Calculated properties

According to DFT (PBEsol), MnFe₈Pd₂Ni in No. 25 (+1.2% uniaxial strain along [001]) (remark: doubtful) has a density of states within about 0.4 eV of the Fermi level of 1.118 states/eV per atom, a spin polarisation near the Fermi level of -22.02 %, a largest spin moment on one atom of 2.673 μB, an energy relative to the unstrained cell of 0.705 meV/atom and a uniaxial stress, positive in tension of 1.687 GPa.
At the r²SCAN+rVV10 level, W₂CrSe₄Te₂ in No. 156 (+1.5% biaxial strain in the (0001) plane, other dimensions held) shows a mean distance to the nearest neighbour of 2.572 Å, a shortest distance from Cr to its first shell of neighbours of 2.605 Å and a longest distance from Cr to its first shell of neighbours of 2.605 Å.
At the DFT (r2SCAN) level, cubic KOsO₃ shows a bulk modulus of 219 GPa.
According to hybrid DFT (HSE06), FeIrPtGa in No. 216 has a density of states within about 0.2 eV of the Fermi level of 0.497 states/eV per atom, a spin polarisation near the Fermi level of -42.19 % and a largest spin moment on one atom of 3.610 μB.
At the DFT (r2SCAN) level, Cu₄Cd₂SiGeS₈ in No. 38 (on the lattice of Cu4Zn2SiGeS8) shows a hole mass (harmonic mean over directions) of 0.511 m_e.
According to hybrid DFT (HSE06), MnGe₄Se₅ in No. 71 has a theoretical band gap of 0.4 eV.
According to AM05, Ba₂LaTaO₆ in No. 148 (+0.75% uniaxial strain along [1-100]) (remark: doubtful: the cells may differ in a second way, such as a distortion that only some of them made, so their differences needn't come from the stated change) has a theoretical band gap of 3.5 eV.
According to hybrid DFT (HSE06), KCO2H in Cmcm (+2% biaxial strain in the (100) plane, other dimensions held) has a theoretical smallest direct gap of 6.218 eV, a median energy of the optical transitions of 14.54 eV, an energy relative to the unstrained cell of 0.845 meV/atom and a mean in-plane stress, positive in tension of 0.755 GPa.